Simulation summary

rev-vdW-DF2 predicts that the reaction MoO2I2* + Al* → MoO2I* + AlI* on Mo(111) (remark: the barrier may be far too high, as the path may not begin at the reactant's lowest pose) has a breaking Mo-I bond distance at the TS of 4.19 angstrom, a transition-state I–Al distance for the bond being formed of 2.88 angstrom, a magnitude of the TS imaginary frequency with the slab atoms held fixed of 28 cm^-1, a net Bader charge of the adsorbate at the transition state of -1.42 e and a ZPE correction to the forward barrier of -0.02 eV.